Calculated properties

Calculations on one gallium atom on free-standing monolayer 1H-WS$_2$ with oxygen in place of one sulfur of the upper face (at the top of the penetration barrier) with r²SCAN+rVV10 yield a height relative to the layer mid-plane (negative below) of -1.41 Å, a Bader charge of Ga of 0.79 e, a Hirshfeld spin moment of Ga of 0.01 μ_B, a total spin moment of the cell of 1 μ_B, a shortest Ga-S distance of 2.10 Å and a shortest Ga-W distance of 2.35 Å.
With r²SCAN+rVV10, we obtain for one Y atom on free-standing monolayer 1H-MoTe2 with one Te vacancy in the upper face (where it lands from below) (remark: this method missed its lab check) a height relative to the layer mid-plane (negative below) of -3.67 Å.